## La$_4$AlGa$_3$O$_{12}$ (P$\bar{1}$, No. 2)
DFT (PBEsol) results
mean electronic relative permittivity: 4.973
long-wavelength refractive index (mean over directions): 2.230

## MoRh$_5$Ga$_4$ (P4/mmm, No. 123)
r2SCAN+rVV10 results
volume: 14 Å³/atom

## CaAgF4 (C2/c), neutral Ag vacancy, 24-atom cell
MS0 results
net spin moment of the cell: 1 μB
largest spin moment on one atom: 0.300 μB

## UPtIn(10$\bar{1}$0) surface (P$\bar{6}$2m, No. 189), 18.9-Å-thick slab
DFT-LDA results
magnetic moment: 0.7 μB/atom

## YTiIr$_2$Al(100) surface (I$\bar{4}$m2, No. 119), 6.0-Å-thick slab
r2SCAN meta-GGA results
surface energy: 1.7 J/m2

## MoPt$_3$Pd$_3$ (P6$_3$/m, No. 176)
r2SCAN meta-GGA results
formation energy: -0.2 eV/atom

## Mg$_2$CdZnS$_4$ (I$\bar{4}$2m, No. 121), Hg-on-Cd substitution, 1 of 5 replaced
r2SCAN+D3(BJ)-ATM results
substitution energy: 1.2 eV

## Ru3Rh2Co7 (P3m1)
MGGAC results
density of states within about 0.4 eV of the Fermi level: 0.966 states/eV per atom
spin polarisation near the Fermi level: -28.39 %
largest spin moment on one atom: 2.043 μB

## Sc$_2$HfRu$_3$ (P4/mmm, No. 123)
DFT (PBEsol) results
lowest optical phonon at the zone centre (negative if imaginary): 78.55 cm⁻¹

## Hf$_2$Zr$_2$MoC$_5$ (R3m, No. 160), neutral Zr vacancy (site 2 of 2), 30 atoms per supercell
r2SCAN+D3(BJ)-ATM results
density of states within about 0.4 eV of the Fermi level: 0.387 states/eV per atom

## CaCu$_3$SiGe$_3$O$_{12}$ (R$\bar{3}$, No. 148)
DFT (PBEsol) results
volume: 9 Å³/atom

## SrIrGaO$_6$ (P312, No. 149)
r2SCAN meta-GGA results
density of states within about 0.2 eV of the Fermi level: 0.694 states/eV per atom